First-principles data

## Ta4CuPtAl4 (space group Amm2)
r²SCAN+rVV10 results
remark: doubtful: it includes the strain energy of another functional's geometry
formation energy per atom: -0.37 eV per atom

## half-Heusler ZrNiGe (space group F-43m), +3% (001) biaxial strain, out-of-plane dimension fixed
PET-OMat-S (machine-learned potential) results
lowest zone-centre optic mode frequency (negative when imaginary): 181.5 cm-1

## MnNiF6 (space group R-3)
BLYP results
remark: doubtful: it includes the strain energy of another functional's geometry
formation energy per atom: -2.28 eV per atom

## CClF3 (space group Cmc21), at 2 GPa
HSE06+D3 results
cell volume per atom: 14.2 Å³/atom

## La2GeTiO6 (space group R-3)
HSE12s results
calculated lowest direct band-gap energy E_dir: 2.442 eV

## tantalum(IV) selenide (space group R-3m)
DFT (LDA) results
density of states within about 0.2 eV of the Fermi energy: 0.563 states/eV per atom
⟨v_F⟩: 4.812 10⁵ m/s

## CoNiZn2 (space group P4/mmm)
DFT-PBEsol results
elastic constant C12: 122.0 GPa
elastic constant C13: 155.2 GPa
elastic constant C33: 165.1 GPa
elastic constant C44: 118.3 GPa
largest on-site spin moment: 1.044 Bohr magnetons
ν_VRH: 0.350

## Ti10AlGa (space group C2/m)
r²SCAN+SOC results
density of states within about 0.4 eV of the Fermi energy: 1.180 states/eV per atom

## ordered V2CS0.5Se0.5 (space group P-6m2), lattice fixed to that of Ti4C2SSe
PBEsol+DMFT results
highest long-lived on-site d-electron moment in the paramagnetic (PM) phase: 0.317 Bohr magnetons
largest instantaneous d-shell moment m_inst: 1.844 Bohr magnetons
quasiparticle mass enhancement factor m*/m_b: 1.370

## ordered Cd0.2Hg0.4Mg0.4Te (space group R3m)
DFT-r2SCAN results
calculated lowest direct band-gap energy E_dir: 0.489 eV

## Au2In2SnSb (space group P-4m2)
DFT-HSE06 results
formation energy per atom: -0.13 eV per atom

## CaMgAu2 (space group P4/mmm)
DFT (LDA) results
lowest zone-centre optic mode frequency (negative when imaginary): 65.50 cm-1